Simulation summary

Compound, Symmetry, Case, Theory, Formation energy [eV]
ScHf3Te8, C2/m, "neutral native Sc interstitial, vs. pure elements, 24 atoms/cell", r2SCAN+D3(BJ), -2.84
CoCuSnBi, P3m1, "neutral missing Bi atom, vs. pure elements, 36 atoms/cell", r²SCAN, 2.18
MnFeNi6, P4/mmm, "neutral missing Ni atom (next to 4 Mn and 8 Ni), vs. pure elements, 32 atoms/cell", GGA-PBEsol, 2.00
VAu, P4/nmm, "neutral C interstitial, 32-atom cell, from the pure elements", r²SCAN, 3.05